The etch step (*Ge)(*GeH)GeF2 + HF(g) + HF(g) → (*GeH)GeF3 + *GeH + HF(g) (HF breaking the Ge-Ge back bond, with a second HF as the proton's relay; once the site has reacted with 1 HF) on Ge(110):H (1 H per top Ge) (1.36 nm² supercell) was studied in transition-state theory on HSE06-D3(BJ)//r²SCAN+rVV10 (remark: r2SCAN+rVV10 missed its lab check on barriers; a higher saddle may lie on the way; the relay never takes the proton), where its log₁₀ of the surface reaction rate constant k (s⁻¹) from the adsorbed state at 25 °C equals -16.8, its log₁₀ of the surface reaction rate constant k (s⁻¹) from the adsorbed state at 250 °C equals -4.2 and its log₁₀ of the surface reaction rate constant k (s⁻¹) from the adsorbed state at 600 °C equals 2.5.